[v2-sregTM] Ni2 Ta1 Te3, palladium incorporated on the nickel sublattice (9-fold site) in a sheet, 1/12 substitution: near-Fermi-level density of states (DOS, window half-width ≈ 0.4 eV) = 0.548 states/eV per atom
[PBEsol] ordered Hf0.5Ti0.5W7 [Cmmm], neutral tungsten vacancy (site 6 of 6), supercell of 32 atoms: near-Fermi-level density of states (DOS, window half-width ≈ 0.4 eV) = 0.565 states/eV per atom
[PBEsol] MAX-phase Ti2AlN, cobalt incorporated on the aluminum sublattice, 1/8 substitution: near-Fermi-level density of states (DOS, window half-width ≈ 0.4 eV) = 0.487 states/eV per atom
[r²SCAN] Ba3 La1 Sr4 Zn2 [Amm2]: near-Fermi-level density of states (DOS, window half-width ≈ 0.4 eV) = 1.129 states/eV per atom, ΔE_mix vs. I4/mmm Ba2Sr2Zn and I4/mmm La2Sr2Zn = 15.47 meV per atom
[LDA] Mo3 S5 Te3 Zr1 [P3m1], neutral antisite tellurium on the sulfur sublattice (site 2 of 5), supercell of 36 atoms: near-Fermi-level density of states (DOS, window half-width ≈ 0.4 eV) = 0.284 states/eV per atom, largest atomic spin magnetic moment = 0.001 Bohr magnetons
[HSE06] Sn4GeSi3 [R3m]: near-Fermi-level density of states (DOS, window half-width ≈ 0.4 eV) = 0.127 states/eV per atom
[optPBE-vdW] C2 Cu1 Sb1 Sc4 [P-6m2], arsenic incorporated on the antimony sublattice, 1/4 substitution: near-Fermi-level density of states (DOS, window half-width ≈ 0.4 eV) = 0.526 states/eV per atom
[r2SCAN+SOC] Sn1 Ti2 [P63/mmc], lutetium incorporated on the titanium sublattice (11-fold site), 1/24 substitution: near-Fermi-level density of states (DOS, window half-width ≈ 0.4 eV) = 0.816 states/eV per atom
[TM] Pt1 Rh1 Sr6 [P-31c], neutral platinum vacancy, supercell of 32 atoms: near-Fermi-level density of states (DOS, window half-width ≈ 0.4 eV) = 0.695 states/eV per atom
[r2SCAN-L] Co2AuSi4 [R-3m], Ga substituting for Si (10-fold site), 1 in 16: near-Fermi-level density of states (DOS, window half-width ≈ 0.4 eV) = 0.400 states/eV per atom
[r2SCAN+SOC] Cu1 P1 Pt5 [P4/mmm], neutral nitrogen interstitial, supercell of 28 atoms: near-Fermi-level density of states (DOS, window half-width ≈ 0.4 eV) = 0.566 states/eV per atom
[HSE06] Cu1 I3 [P-1], neutral iodine vacancy (site 2 of 3), supercell of 32 atoms: near-Fermi-level density of states (DOS, window half-width ≈ 0.4 eV) = 0.421 states/eV per atom